Simulation summary

| Formula | Space group | Case | Method | Remark | Surface energy σ [J m⁻²] |
|---|---|---|---|---|---|
| BaAgVTe₃ | P2₁/m | (010) face, 8.5 Å film | PBEsol | - | 0.47 |
| TaMnFeSn | F-43m | (110) surface, 12.9 Å film | LDA | doubtful: it includes the strain energy of another functional's geometry | 3.03 |
| Sc₄PdIn₃ | P4/mmm | (110) face, 11.6 Å film | GAM | doubtful: it includes the strain energy of another functional's geometry | 1.20 |
| ordered Mg₀.₅Zn₀.₅S | Pmc2₁ | (010) face, 13.5 Å film | PET-OMAD-S+D3(BJ) (machine-learned potential) | - | 0.82 |
| PdCu3Ga3 | P63/m | (0001) surface, 10.4 Å film | PET-OMAD-S (machine-learned potential) | - | 1.01 |
| NiCu₄Al₂ | R3m | (11-20) face, 5.3 Å film | r2SCAN+rVV10 | - | 1.80 |
| CdHg₂ZnS₄ | P3m1 | (11-20) face, 4.0 Å film | MACE-MPA-0 (machine-learned potential) | - | 0.15 |
| CdSn₃Te₄ | P4/mmm | (110) face, 6.2 Å film | MACE-MPA-0 (machine-learned potential) | - | 0.11 |
| Ta3Mo | Pmma | (100) surface, 4.6 Å film | optPBE-vdW | doubtful: it includes the strain energy of another functional's geometry | 2.61 |
| Sc3Hf2NbN6 | C2/m | (010) surface, 14.1 Å film | LDA | doubtful: it includes the strain energy of another functional's geometry | 3.37 |
| IrRhCo2 | I-4m2 | (100) surface, 3.6 Å film | vdW-DF-cx | doubtful: it includes the strain energy of another functional's geometry | 3.23 |
| BaGa3 | P63/mmc | (10-11) surface, 10.9 Å film | PET-OMat-S (machine-learned potential) | - | 0.49 |